When orthorhombic MgGeN₂ (+3% uniaxial strain along [010]) is calculated with DFT-PBEsol, the longest Ge–neighbour distance in the first coordination sphere is 1.880 angstrom and the avg. transverse strain ε_T is -1.013 %.
When W₂MoGeSi₅ [#8] (-1.5% uniaxial strain along [001]) is calculated with DFT-PBE, the longest Ge–neighbour distance in the first coordination sphere is 2.679 angstrom and the avg. transverse strain ε_T is 0.307 %.
We ran DFT-PBEsol on CoNiGeSi [#26] and found that its longest Ge–neighbour distance in the first coordination sphere is 2.693 angstrom.
When Pt₄Ni₂Ge₃ [#38] is calculated with DFT-PBEsol, the longest Ge–neighbour distance in the first coordination sphere is 2.700 angstrom.
When PbGeCSi [#6] (+0.5% biaxial strain in the (001) plane) is calculated with DFT-PBEsol, the longest Ge–neighbour distance in the first coordination sphere is 2.499 angstrom and the lattice strain perpendicular to the (001) planes is -0.154 %.
We ran DFT-PBE on MnMoGe₂ [#4] (+2% biaxial strain in the (001) plane) and found that its longest Ge–neighbour distance in the first coordination sphere is 3.170 angstrom and its lattice strain perpendicular to the (001) planes is -1.286 %.
We ran DFT-PBEsol on ordered Sn₀.₁₂₅Si₀.₃₇₅Ge₀.₅ [#38] (-1.2% uniaxial strain along [010]) and found that its longest Ge–neighbour distance in the first coordination sphere is 2.570 angstrom and its avg. transverse strain ε_T is 0.271 %.
When PdPt₅Ge₃ [#38] (at 8 GPa) is calculated with DFT-PBEsol, the longest Ge–neighbour distance in the first coordination sphere is 2.695 angstrom and the relative volume variation is -3.466 %.
We ran DFT-PBEsol on PdNiGe₂ [#31] and found that its longest Ge–neighbour distance in the first coordination sphere is 2.887 angstrom.
When ordered Ge₁.₅Si₁.₅N₄ [#9] (+1% biaxial strain in the (010) plane) is calculated with DFT-PBE, the longest Ge–neighbour distance in the first coordination sphere is 1.892 angstrom and the lattice strain perpendicular to the (010) planes is -0.686 %.
We ran DFT-r2SCAN on Sn3Ge2 [P4/mbm] (+0.5% uniaxial strain along [110]) (remark: doubtful) and found that its longest Ge–neighbour distance in the first coordination sphere is 3.292 angstrom.
We ran DFT-PBE on Ge3Si13 [Cm] (-0.8% biaxial strain in the (001) plane) and found that its longest Ge–neighbour distance in the first coordination sphere is 2.465 angstrom and its lattice strain perpendicular to the (001) planes is 0.485 %.
We ran PBE+D3(BJ) on ordered Sn₀.₇₅Ge₀.₂₅Se₂ [#10] (+1% uniaxial strain along [100]) and found that its longest Ge–neighbour distance in the first coordination sphere is 2.630 angstrom and its avg. transverse strain ε_T is -0.332 %.
We ran DFT-PBEsol on TiNbGe₂Si₂ [#5] (-1% uniaxial strain along [100]) and found that its longest Ge–neighbour distance in the first coordination sphere is 3.289 angstrom and its avg. transverse strain ε_T is 0.168 %.
When Si₂CGe [#8] (-1% biaxial strain in the (001) plane) is calculated with DFT-PBEsol, the longest Ge–neighbour distance in the first coordination sphere is 2.458 angstrom and the lattice strain perpendicular to the (001) planes is 0.709 %.
We ran DFT-PBE on GeSiN₂O [#8] and found that its longest Ge–neighbour distance in the first coordination sphere is 1.861 angstrom.
When GeF₂ [#62] (+0.75% biaxial strain in the (001) plane) is calculated with PBE+D3(BJ), the longest Ge–neighbour distance in the first coordination sphere is 1.994 angstrom and the lattice strain perpendicular to the (001) planes is -0.612 %.
When Si₈C₇Ge [#6] (+1.2% uniaxial strain along [001]) is calculated with DFT-r2SCAN, the longest Ge–neighbour distance in the first coordination sphere is 2.242 angstrom and the avg. transverse strain ε_T is -0.195 %.
When Sn₂Ge₂Se₃Te [#6] (+0.75% biaxial strain in the (001) plane) is calculated with rev-vdW-DF2, the longest Ge–neighbour distance in the first coordination sphere is 2.831 angstrom and the lattice strain perpendicular to the (001) planes is -0.365 %.
When TiGe₂O₆ [#5] (-2% biaxial strain in the (010) plane) is calculated with DFT-PBE, the longest Ge–neighbour distance in the first coordination sphere is 1.773 angstrom and the lattice strain perpendicular to the (010) planes is 0.838 %.
When ordered Ge₀.₈Si₀.₂ [#74] is calculated with DFT-PBEsol, the longest Ge–neighbour distance in the first coordination sphere is 2.454 angstrom.
When ordered Si₀.₅Ge₀.₅ [#9] (-3% biaxial strain in the (010) plane) is calculated with DFT-PBEsol, the longest Ge–neighbour distance in the first coordination sphere is 2.439 angstrom and the lattice strain perpendicular to the (010) planes is 1.868 %.
When CoNi₃Ge₂Si₂ [#6] (+0.5% biaxial strain in the (001) plane) is calculated with DFT-PBEsol, the longest Ge–neighbour distance in the first coordination sphere is 2.763 angstrom and the lattice strain perpendicular to the (001) planes is -0.488 %.
We ran DFT-PBEsol on CoCuGeSi [#26] (-2.4% uniaxial strain along [010]) and found that its longest Ge–neighbour distance in the first coordination sphere is 2.739 angstrom and its avg. transverse strain ε_T is 0.756 %.
We ran r2SCAN+rVV10 on Ge4SSe3 [Pm] (+1% uniaxial strain along [100]) and found that its longest Ge–neighbour distance in the first coordination sphere is 2.571 angstrom and its avg. transverse strain ε_T is -0.249 %.
When Si₂GeO₆ [#5] (-1% biaxial strain in the (001) plane) is calculated with DFT-PBEsol, the longest Ge–neighbour distance in the first coordination sphere is 1.760 angstrom and the lattice strain perpendicular to the (001) planes is 0.382 %.
We ran DFT-PBEsol on Y₂HfGeO₇ [#8] (+1.6% uniaxial strain along [010]) and found that its longest Ge–neighbour distance in the first coordination sphere is 1.801 angstrom and its avg. transverse strain ε_T is -0.507 %.
When ordered Ge₀.₅Si₂.₅N₄ [#6] (-3.6% biaxial strain in the (001) plane) is calculated with DFT-PBE, the longest Ge–neighbour distance in the first coordination sphere is 1.827 angstrom and the lattice strain perpendicular to the (001) planes is 2.570 %.
When Mg2GeSnO6 [Cc] (+0.5% biaxial strain in the (100) plane) is calculated with DFT-r2SCAN, the longest Ge–neighbour distance in the first coordination sphere is 1.807 angstrom and the lattice strain perpendicular to the (100) planes is -0.340 %.
When ordered NiGe₀.₅Si₀.₅ [#31] (+1% uniaxial strain along [010]) is calculated with DFT-PBEsol, the longest Ge–neighbour distance in the first coordination sphere is 2.751 angstrom and the avg. transverse strain ε_T is -0.351 %.
When Li2Al2SiGe3O12 [P1] is calculated with DFT-PBE, the longest Ge–neighbour distance in the first coordination sphere is 1.788 angstrom.
When IrNi₃Ge₂Si₂ [#6] (+2% biaxial strain in the (001) plane) is calculated with DFT-PBEsol, the longest Ge–neighbour distance in the first coordination sphere is 2.841 angstrom and the lattice strain perpendicular to the (001) planes is -2.089 %.